Computed values

At the HSE06 level, Sn replacing Bi (SnBi) in rhombohedral cesium bismuth selenide (CsBiSe2) in R-3m (1 in 7) shows a lattice parameter a of 4.323 angstrom, a length of lattice vector c of 25.11 angstrom, a mean dopant–neighbour distance over the 6 closest atoms of 2.900 angstrom and a change in average atomic volume of -0.680 %. According to SCAN+rVV10, the (110) surface of NaCdAs in F-43m (18.4 Å film) has an E_vac − E_VBM of 3.75 eV.